Computed values

- Ge [Ia-3], (110) surface, 7.3 Å film, hydrogen-capped: MACE-MPA-0 (machine-learned potential) surface energy referenced to the bulk and molecular H₂ 0.232 J m-2
- (110) zinc-blende SnGe surface, H-terminated 11.0 Å slab: r2SCAN meta-GGA (remark: doubtful: it includes the strain energy of another functional's geometry) surface energy referenced to the bulk and molecular H₂ 0.426 J m-2
- (110) zinc-blende SiGe surface, H-terminated 3.9 Å slab: GGA-PBE (remark: doubtful: it includes the strain energy of another functional's geometry) surface energy referenced to the bulk and molecular H₂ 0.221 J m-2
- (0001) hexagonal diamond Sn surface, H-terminated 7.7 Å slab: GGA-PBE surface energy referenced to the bulk and molecular H₂ 0.353 J m-2
- (110) Si surface, H-terminated 3.8 Å slab: GGA-PBEsol surface energy referenced to the bulk and molecular H₂ 0.171 J m-2
- 3C-SiC [F-43m], (110) surface, 6.2 Å film, hydrogen-capped: GGA-PBE surface energy referenced to the bulk and molecular H₂ -0.111 J m-2
- (112̄0) trigonal SnSi₂Ge₃ surface [P3m1], H-terminated 8.1 Å slab: PET-OMat-S (machine-learned potential) surface energy referenced to the bulk and molecular H₂ 0.123 J m-2
- C [Fd-3m], (110) surface, 6.3 Å film, hydrogen-capped: RPBE surface energy referenced to the bulk and molecular H₂ -0.730 J m-2